{"formula": "Mg4MnTe5", "sg": "I-4", "xc": "r2SCAN+rVV10", "m*_DOS,e [m0]": 0.60, "DOS effective mass m_d* for holes [m0]": 1.76, "smallest vertical gap to the next band up among states near the conduction band edge [eV]": 0.05, "lightest principal electron mass [m0]": 1.03, "effective electron mass m_n* in the direction of largest mass [m0]": 1.08, "abs(E_c↑ − E_c↓) [eV]": 0.36}
{"formula": "CdZnSeS", "sg": "P222, no. 16", "xc": "r2SCAN, without spin-orbit coupling, at 300 K", "m*_DOS,e [m0]": 0.14, "DOS effective mass m_d* for holes [m0]": 0.84}
{"formula": "NaCu3Hf2O6", "sg": "C2/m, no. 12", "xc": "r2SCAN meta-GGA", "m*_DOS,e [m0]": 0.94, "DOS effective mass m_d* for holes [m0]": 5.93, "average effective mass of holes with the r²SCAN functional [m0]": 3.89, "smallest vertical gap to the next band up among states near the conduction band edge [eV]": 0.78, "lightest principal electron mass [m0]": 0.35, "effective electron mass m_n* in the direction of largest mass [m0]": 1.64}
{"formula": "Mg35Mn4GeO40", "sg": "Cm, no. 8", "xc": "r2SCAN+U, without spin-orbit coupling, at 300 K", "m*_DOS,e [m0]": 8.20, "DOS effective mass m_d* for holes [m0]": 14.73}
{"formula": "LiBiTiO4", "sg": "P2/c", "xc": "r2SCAN+rVV10", "m*_DOS,e [m0]": 2.60, "DOS effective mass m_d* for holes [m0]": 4.57, "smallest vertical gap to the next band up among states near the conduction band edge [eV]": 0.00, "lightest principal electron mass [m0]": 0.69, "abs(E_c↑ − E_c↓) [eV]": 0.00, "splitting between the lowest and next conduction bands at the conduction band minimum [eV]": 0.01}
{"formula": "CuMgBeAlS4", "sg": "P21, no. 4", "xc": "r2SCAN meta-GGA", "m*_DOS,e [m0]": 0.40, "DOS effective mass m_d* for holes [m0]": 2.16, "smallest vertical gap to the next band up among states near the conduction band edge [eV]": 0.13, "lightest principal electron mass [m0]": 0.30, "effective electron mass m_n* in the direction of largest mass [m0]": 0.44, "abs(E_c↑ − E_c↓) [eV]": 0.00}
{"formula": "HgGa2Se2", "sg": "R-3m, no. 166", "xc": "r2SCAN meta-GGA", "m*_DOS,e [m0]": 0.15, "DOS effective mass m_d* for holes [m0]": 0.95, "smallest vertical gap to the next band up among states near the conduction band edge [eV]": 1.34, "lightest principal electron mass [m0]": 0.15, "effective electron mass m_n* in the direction of largest mass [m0]": 0.16, "abs(E_c↑ − E_c↓) [eV]": 0.00}
{"formula": "8H-silicon carbide", "sg": "P63mc, no. 186", "xc": "r2SCAN meta-GGA", "m*_DOS,e [m0]": 0.84, "DOS effective mass m_d* for holes [m0]": 2.09, "smallest vertical gap to the next band up among states near the conduction band edge [eV]": 0.16, "lightest principal electron mass [m0]": 0.35, "effective electron mass m_n* in the direction of largest mass [m0]": 0.42, "splitting between the lowest and next conduction bands at the conduction band minimum [eV]": 0.35, "measured": "SiC (alpha, wurtzite, P63mc): electron mass = 0.6 m_e (300 K)"}
{"formula": "In2(CN2)3", "sg": "R-3c, no. 167", "xc": "a calculation of effective masses (r2SCAN on HSE06's structure, without spin-orbit coupling)", "m*_DOS,e [m0]": 0.91, "DOS effective mass m_d* for holes [m0]": 7.25, "average effective mass of holes [m0]": 2.91, "smallest vertical gap to the next band up among states near the conduction band edge [eV]": 1.15, "lightest principal electron mass [m0]": 0.42, "effective electron mass m_n* in the direction of largest mass [m0]": 1.37}
{"formula": "Li6MgTe4", "sg": "Cmcm, no. 63", "xc": "r2SCAN+rVV10", "m*_DOS,e [m0]": 0.59, "DOS effective mass m_d* for holes [m0]": 2.17, "smallest vertical gap to the next band up among states near the conduction band edge [eV]": 0.10, "lightest principal electron mass [m0]": 0.34, "effective electron mass m_n* in the direction of largest mass [m0]": 0.40, "abs(E_c↑ − E_c↓) [eV]": 0.00}
{"formula": "LaBiGa2O6", "sg": "Cmc21, no. 36", "xc": "r2SCAN meta-GGA", "m*_DOS,e [m0]": 1.61, "DOS effective mass m_d* for holes [m0]": 2.74, "smallest vertical gap to the next band up among states near the conduction band edge [eV]": 0.00, "lightest principal electron mass [m0]": 0.56, "effective electron mass m_n* in the direction of largest mass [m0]": 3.02, "abs(E_c↑ − E_c↓) [eV]": 0.00}
{"formula": "Cd(OH)Cl", "sg": "R3m", "xc": "r2SCAN+rVV10", "m*_DOS,e [m0]": 0.32, "DOS effective mass m_d* for holes [m0]": 8.63, "smallest vertical gap to the next band up among states near the conduction band edge [eV]": 3.90, "lightest principal electron mass [m0]": 0.32, "effective electron mass m_n* in the direction of largest mass [m0]": 0.33, "abs(E_c↑ − E_c↓) [eV]": 0.00}
{"formula": "BeGeTeO6", "sg": "P42nm, no. 102", "xc": "r2SCAN+rVV10", "m*_DOS,e [m0]": 0.36, "DOS effective mass m_d* for holes [m0]": 1.31, "smallest vertical gap to the next band up among states near the conduction band edge [eV]": 1.38, "lightest principal electron mass [m0]": 0.34, "effective electron mass m_n* in the direction of largest mass [m0]": 0.39, "abs(E_c↑ − E_c↓) [eV]": 0.00}
{"formula": "AlGeSbO6", "sg": "P42nm, no. 102", "xc": "r2SCAN+rVV10", "m*_DOS,e [m0]": 0.32, "DOS effective mass m_d* for holes [m0]": 1.35, "smallest vertical gap to the next band up among states near the conduction band edge [eV]": 1.87, "lightest principal electron mass [m0]": 0.30, "effective electron mass m_n* in the direction of largest mass [m0]": 0.34, "abs(E_c↑ − E_c↓) [eV]": 0.00}
{"formula": "Mg2ZnS3", "sg": "Cmc21, no. 36", "xc": "r2SCAN meta-GGA", "m*_DOS,e [m0]": 0.26, "DOS effective mass m_d* for holes [m0]": 1.85, "smallest vertical gap to the next band up among states near the conduction band edge [eV]": 0.97, "lightest principal electron mass [m0]": 0.25, "effective electron mass m_n* in the direction of largest mass [m0]": 0.27, "abs(E_c↑ − E_c↓) [eV]": 0.00}
{"formula": "NaAgSc2O4", "sg": "P2/m", "xc": "r2SCAN+rVV10", "m*_DOS,e [m0]": 0.45, "DOS effective mass m_d* for holes [m0]": 1.23, "smallest vertical gap to the next band up among states near the conduction band edge [eV]": 0.86, "lightest principal electron mass [m0]": 0.39, "effective electron mass m_n* in the direction of largest mass [m0]": 0.52, "abs(E_c↑ − E_c↓) [eV]": 0.00}